First-principles data

ScTi₁₀Pt₂B₁₈ (Cmmm)
functional: r2SCAN
volume: 10 Å³ per atom

Ca₆Lu₄CoNi₁₅GaSi₃ (P1̄)
functional: r2SCAN
remark: the magnetic order is undecided
magnetic moment: 0.0 μB per atom

Ti₄Au₂C₂N (P3̄m1), (0001)-oriented surface
functional: r2SCAN
work function: 3.9 eV

Ba2Sr6AlV3O16 (P-1)
functional: r2SCAN+U
density: 5.43 g/cm³
energy above competing phases: 50 meV/atom

Ca₃Al₂Ge₃O₁₂ (Ia3̄d)
functional: HSE06
calculated band gap: 5.7 eV
expt.: optical gap 6.0 eV (garnet, approximate, absorption edge near 210 nm, diffuse reflectance)

delafossite CuAlO2 (R-3m), (01-12) surface
functional: r2SCAN
ionization energy: 4.8 eV

NaCaPO₄ (Pnma)
functional: r2SCAN
magnetic moment: 0.0 μB per atom

HfZrFe₄Si₂ (P4/mmm)
functional: PBEsol
formation energy: -0.6 eV per atom

Hf2TiCo2Hg2 (I4/mmm)
functional: r2SCAN
shear modulus: 41 GPa
Young's modulus: 109 GPa

MgZr₃N₄ (Pm3̄m)
functional: r2SCAN
volume: 12 Å³ per atom

Sr₇Zn₅Si₅ (P6̄m2)
functional: r2SCAN+rVV10
formation energy: -0.5 eV per atom

KCr₃Ir₂S₈ (C2/m)
functional: r2SCAN
density: 5.34 g/cm³
energy above competing phases: 22 meV/atom
cohesive energy: 4.43 eV/atom

AuGa6Br6Cl5 (P1)
functional: r2SCAN+rVV10
calculated band gap: 2.6 eV

CuAu3Al2 (P4mm)
functional: r2SCAN
calculated band gap: 0.0 eV

CsAuTlIn₃ (Cmcm)
functional: r2SCAN+rVV10
formation energy: -0.2 eV per atom

CoSc₉Ga₂Ta₃Nb₉O₄₈ (P1)
functional: r2SCAN
remark: the magnetic order is undecided
magnetic moment: 0.1 μB per atom

Sr₂HgBi (P4/mmm)
functional: r2SCAN+rVV10
magnetic moment: 0.0 μB per atom

Ti₁₈Al₅Sn₇N₉ (Cm)
functional: r2SCAN
magnetic moment: 0.0 μB per atom

Hg₅Ga₂Se₈ (P4̄), (001)-oriented surface
functional: r2SCAN
remark: may be polar
surface energy: 0.5 J/m²

Cr₂Ti₆N₈Te (Cmmm)
functional: r2SCAN
largest atomic moment: 2.84 μB
magnetisation: 0.00 T
size of the spin polarisation at Fermi level: 0.00 %
lead of parallel spins over the best other order: -21 meV per magnetic atom

ordered Ba₀.₂Sr₀.₈Te (C2/m)
functional: HSE06
volume: 39 Å³ per atom

KGdSnO4 (P-421m)
functional: r2SCAN
formation energy: -2.5 eV per atom

Cs₂MgGe (Cmcm)
functional: r2SCAN
formation energy: -0.2 eV per atom

SrBiAlTiO₆ (R3), (112̄0)-oriented surface
functional: r2SCAN
surface energy: 1.3 J/m²